DFT results

Task: estimate the r2SCAN+U+rVV10 result for triclinic Br4 K1 Mn1 (space group P-1, #2).
Answer: avg. Bader vol. (K) 22.3 Å3, avg. Bader vol. (Mn) 10.8 Å3 and avg. Bader vol. (Br) 36.2 Å3